First-principles data

At the B3LYP-D4/C-PCM with 12 explicit outer waters level, the uncharged aqueous species [OsO4] (singlet, tetrahedral structure) (remark: a relaxation didn't converge) shows a mean Os–oxo bond distance of 1.705 angstrom, a mean number of hydrogen bonds accepted from the solute by outer-shell water molecules of 0.0 and an average hydrogen-bond number ⟨N_HB⟩ (donor: outer waters, acceptor: solute) of 1.